Simulation summary

clean Ge(001)-2x1, reaction SiH3CH3(g) → SiH3* + CH3* (dissociative adsorption; the two halves go to neighbouring atoms of two dimers in one row) at whichever two nearby dimer atoms give the lowest path (bare Ge and bare Ge), periodic surface cell, 2.56 nm²; transition-state theory on HSE06-D3(BJ)//r2SCAN+rVV10 (remark: r2SCAN+rVV10 missed its lab check on barriers; a lower path may exist); log10 of the gas-surface reaction rate in s⁻¹ per free site at a reactant gas pressure of 1 Torr and 300 °C: -6.3; log10 of the gas-surface reaction rate in s⁻¹ per free site at a reactant gas pressure of 1 Torr and 400 °C: -5.2; log10 of the gas-surface reaction rate in s⁻¹ per free site at a reactant gas pressure of 1 Torr and 500 °C: -4.3; log10 of the rate constant in s⁻¹ from the adsorbed state at 300 °C: -0.6; log10 of the rate constant in s⁻¹ from the adsorbed state at 400 °C: 1.2; log10 of the rate constant in s⁻¹ from the adsorbed state at 500 °C: 2.6